1. In4Bi3Sb (space group P-43m): r²SCAN+rVV10 modulus of rigidity 18 GPa, E 47 GPa
2. ZrNbBeB3 (space group P3m1): r2SCAN modulus of rigidity 219 GPa, E 502 GPa
3. Ba2ZnF6 (space group No. 139): r2SCAN modulus of rigidity 31 GPa, E 80 GPa
4. Tl4Ge8S3 (space group No. 166): r²SCAN+rVV10 modulus of rigidity 24 GPa, E 58 GPa
5. MoRe3B4 (space group No. 187): r2SCAN modulus of rigidity 220 GPa, E 543 GPa
6. LuB4 (space group No. 127): r2SCAN modulus of rigidity 133 GPa, E 322 GPa
7. Tl2PtSiS4 (space group No. 140): r²SCAN+rVV10 modulus of rigidity 16 GPa, E 43 GPa
8. Li2GeSe3 (space group Amm2): r²SCAN+rVV10 modulus of rigidity 20 GPa, E 50 GPa
9. Hf2Sb3 (space group No. 129): r²SCAN+rVV10 modulus of rigidity 47 GPa, E 121 GPa
10. C49-TiSi2: r2SCAN modulus of rigidity 115 GPa, E 270 GPa [measured: TiSi2 (C49, Cmcm): Young's modulus 142 GPa (film, wafer curvature); TiSi2 (Fddd): shear modulus 115 GPa]
11. LaZnSnAs (space group I4/mmm): r²SCAN+rVV10 modulus of rigidity 34 GPa, E 87 GPa
12. Ni2TiO4 (space group No. 227): r²SCAN+U modulus of rigidity 75 GPa, E 199 GPa
13. CeBiNTe2 (space group P4/nmm): r2SCAN modulus of rigidity 15 GPa, E 41 GPa
14. Zn2SnS2Cl4 (space group No. 115): r²SCAN+rVV10 modulus of rigidity 12 GPa, E 30 GPa
15. K2LaSbS4 (space group No. 5), ISPIN = 1: r²SCAN+rVV10 modulus of rigidity 18.8 GPa, E 48.5 GPa
16. Mg9GaO8 (space group P-3m1): r2SCAN modulus of rigidity 111 GPa, E 264 GPa